Calculated properties

crystal & symmetry & functional & result \\
\hline
intermetallic Ni₂Cu₇Be₈Pb & P4/nmm, tetragonal & DFT-PBEsol & magnetic moment per atom 0.00 μB per atom \\
lanthanum silver indium oxide La₁₆AgIn₁₅O₄₈ & P1̄, triclinic & r2SCANh & heat of formation -2.75 eV/atom \\
wurtzite BSb & - & DFT-r2SCAN & magnetic moment per atom 0.00 μB per atom \\
CsOs16Si14Sb2 & I4/mmm & DFT-r2SCAN & mass density 12.71 g/cm3; energy above the lowest-energy combination of other phases 62 meV atom⁻¹; atomisation energy per atom 6.39 eV/atom; DOS at the Fermi level 0.29 per eV per atom \\